First-principles data

compound  system  theory  remark  adsorption energy (B taken from gaseous BH3 minus 3/2 H2, negative if exothermic) [eV]
B adatom on Ru(10$\bar{1}$1)  1.5 B atoms/nm², most stable site  BEEF-vdW on rescaled rev-vdW-DF2 geometries  the same calculation in rev-vdW-DF2 missed its lab check on pure metals  -1.95